DFT results

Calculations on the reaction Ge-O + HBr → Ge-Br + H-O of one molecule with one Ge-O bond in a-GeO2 (one bond chosen for product stability, 1.74 Å long, coordination 4 O at the attacked Ge and 2 Ge at the leaving O, angle at that O 136°) with r2SCAN on r2SCAN+rVV10 geometries (remark: not checked against measurements; a learned potential made the glass) yield an encounter complex energy relative to the infinitely separated molecule and glass of -0.17 eV.